First-principles data

CaMn2NAs (Cmcm), neutral Mn-on-Ca antisite (MnCa), 30-atom host supercell; r2SCAN+rVV10; theoretical widest gap near the Fermi level 0.576 eV; theoretical gap between filled and empty levels 0.576 eV
Ca4AsBiO (I4mm), H substituting for O, 1 in 5; HSE06; theoretical widest gap near the Fermi level 1.316 eV; theoretical gap between filled and empty levels 0.333 eV; net spin moment of the cell 1 μB; largest spin moment on one atom 0.087 μB
In8As5Sb3 (Pm), Ti-for-In substitution (TiIn) (site 8 of 8), 1-in-16 replacement; r2SCANh (remark: doubtful: the cell isn't fully relaxed); theoretical widest gap near the Fermi level 0.290 eV; theoretical gap between filled and empty levels 0.290 eV; net spin moment of the cell 1 μB; largest spin moment on one atom 0.917 μB
Ga8Te4SeS3 (Pm), neutral Ga interstitial, 32-atom cell; HSE06+D3(BJ); theoretical widest gap near the Fermi level 1.124 eV; theoretical gap between filled and empty levels 0.000 eV
PNO (Cc), As-for-N substitution (AsN), 12.5% As doping; r²SCAN; theoretical widest gap near the Fermi level 3.577 eV; theoretical gap between filled and empty levels 3.577 eV
Ga2AlBN4 (P-42m), neutral N self-interstitial (N(i)), 32-atom host supercell; HSE12s; theoretical widest gap near the Fermi level 3.087 eV; theoretical gap between filled and empty levels 3.087 eV; net spin moment of the cell 1 μB; largest spin moment on one atom 0.438 μB
InAl3P2Sb2 (Cmm2), Si-for-Sb substitution (SiSb), 1-in-8 replacement; r²SCAN; theoretical widest gap near the Fermi level 0.612 eV; theoretical gap between filled and empty levels 0.000 eV
Ga5Al3P8 (Pm), N-for-P substitution (NP) (site 1 of 8), 1-in-16 replacement; HSE06; theoretical widest gap near the Fermi level 1.238 eV; theoretical gap between filled and empty levels 1.238 eV